Computed values

| crystal | symmetry | system | method | e²qQ/h for ²⁵Mg [MHz] | Voronoi atomic spin population ρ [electrons] |
|---|---|---|---|---|---|
| MgO | No. 225 | point defect Co(Mg), charge 0, spin 3/2, about D2h symmetry, nucleus: Mg with 6 O at 2.09 to 2.10 Å, 4.21 Å from the atom with the most spin, mean of 6 alike | DD-PBE0 on HSE06 geometries | -0.31 | 0.003 |